First-principles data

IrRh14Mn (P4/mmm, tetragonal) / r2SCAN meta-GGA / nearest neighbours (Rh–Rh): 2.68 Å / nearest neighbours (Mn–Rh): 2.69 Å / nearest neighbours (Rh–Ir): 2.69 Å
Se3S2 (Cc, monoclinic) / r2SCAN+rVV10 / nearest neighbours (Se–S): 2.13 Å